Within DFT (r2SCAN), Ni2Pd2Zn3 (R-3m, no. 166) is found to have a nickel 3d density of states at the Fermi energy per eV per nickel atom of 0.95, a palladium 4d density of states at the Fermi energy per eV per palladium atom of 0.18 and a zinc 3d density of states at the Fermi energy per eV per zinc atom of 0.010.

Within r2SCAN+rVV10, C6H16N2O6P2Pb (C2/c, no. 15) is found to have a ΔE_hull of 126 meV per atom, an energy of cohesion of 4.35 eV per atom, a theoretical density of 2.68 g/cm3 and an E_form (SOC) of -0.685 eV per atom.

Within DFT (r2SCAN), AgHfNTi2 (P4/mmm, no. 123) is found to have a 2p-projected electron count per N site in the occupied bands of 4.2 and an occupied N 2p band center relative to the Fermi level of -5.38 eV.

La3Mg3Ir2Pd (P-62m) was studied in DFT (r2SCAN), where its nearest-neighbour Mg–Pd distance equals 2.74 Å, its nearest-neighbour Mg–Ir distance equals 2.96 Å and its nearest-neighbour La–Ir distance equals 3.07 Å.